Formula; Symmetry; System; Functional; Volume [Å³/atom]
Ga4PAs3; Pm; at 2 GPa; PET-OMAD-S+D3(BJ) (machine-learned potential); 20.8